{"formula": "bare TiN(100)", "case": "MoO2Cl2 adsorbed on a full inhibitor layer of isopropanol (bound by iPrOH → C3H7O* + ½ H2; 5.0 per nm²), 1.78 nm² cell, gas at 10 Pa", "xc": "transition-state theory on rev-vdW-DF2//r2SCAN+rVV10", "remark": "not checked against measurements; its electronic state is in doubt; the adsorbed precursor is ionized, so this holds only at about one per cell; with estimated vibrations", "log10 of the equilibrium fractional coverage by the intact molecule, ignoring reactions (400 °C)": -7.5}
{"formula": "amorphous Ta2O5 (4.7 OH·nm⁻²) following chemisorption of Mo(cht)(CO)3 as Mo(cht)(CO)2* + CO", "case": "H2 adsorbed, A = 1.27 nm², P = 10 Pa", "xc": "transition-state theory on r2SCAN+rVV10", "remark": "not checked against measurements; one patch of a glass that a learned potential made; the slab has a lower form", "log10 of the equilibrium fractional coverage by the intact molecule, ignoring reactions (250 °C)": -8.4}
{"formula": "amorphous SiO2 with 4.1 OH per nm²", "case": "(cyclopentadienyl)tris(dimethylamido)zirconium adsorbed on a full inhibitor layer of (dimethylamino)trimethylsilane (bound by SiMe3(NMe2) + H* → SiC3H9* + C2H7N; 2.8 per nm²), less one molecule per cell,, 1.45 nm² cell, gas at 10 Pa", "xc": "transition-state theory on HSE06-D3(BJ)//r2SCAN+rVV10", "remark": "not checked against measurements; one patch of a glass that a learned potential made; the slab has a lower form; with estimated vibrations", "log10 of the equilibrium fractional coverage by the intact molecule, ignoring reactions (250 °C)": -7.8}
{"formula": "a-HfO2 (6.7 OH/nm²)", "case": "H2O adsorbed on a full inhibitor layer of benzotriazole (bound by benzotriazole + OH* → C6H4N3* + H2O; 4.2 per nm²), A = 1.19 nm², P = 10 Pa", "xc": "transition-state theory on r2SCAN+rVV10", "remark": "this method missed its lab check on layers' densities and losses; one patch of a glass that a learned potential made", "log10 of the equilibrium fractional coverage by the intact molecule, ignoring reactions (250 °C)": -2.3}
{"formula": "wurtzite CoO(0001) with 5.7 bridging OH per nm² (a model of cobalt's native oxide)", "case": "Mo(C6H6)2 adsorbed, 1.40 nm² cell, gas at 10 Pa", "xc": "transition-state theory on r2SCAN+rVV10", "remark": "not checked against measurements; a structure isn't fully relaxed", "log10 of the equilibrium fractional coverage by the intact molecule, ignoring reactions (250 °C)": -5.5}
{"formula": "bare (0001) face of ruthenium", "case": "H2O adsorbed on a full inhibitor layer of benzenethiol (bound by PhSH → C6H5S* + ½ H2; 1.9 per nm²), A = 1.57 nm², P = 10 Pa", "xc": "transition-state theory on optB88-vdW//r2SCAN+rVV10", "remark": "r2SCAN+rVV10 missed its lab check on layers' densities and losses", "log10 of the equilibrium fractional coverage by the intact molecule, ignoring reactions (250 °C)": -7.2}
{"formula": "Mo(110) surface covered by half a monolayer of oxygen on triply coordinated sites in a (2×1) pattern", "case": "tricarbonyl(trimethylenemethane)ruthenium adsorbed on a full inhibitor layer of (dimethylamino)trimethylsilane (bound by SiMe3(NMe2) → SiC3H9* + C2H6N*; 1.1 per nm²), A = 1.82 nm², P = 10 Pa", "xc": "transition-state theory on r2SCAN+rVV10", "remark": "not checked against measurements; with estimated vibrations", "log10 of the equilibrium fractional coverage by the intact molecule, ignoring reactions (250 °C)": -7.7}
{"formula": "Si0.5Ge0.5(100) with Si-OH and Ge-H on every dimer, zigzagging between the two sides of the row", "case": "tetrakis(dimethylamido)hafnium adsorbed, A = 1.22 nm², P = 10 Pa", "xc": "transition-state theory on r2SCAN+rVV10", "remark": "not checked against measurements; one random arrangement of the alloy", "log10 of the equilibrium fractional coverage by the intact molecule, ignoring reactions (250 °C)": -9.8}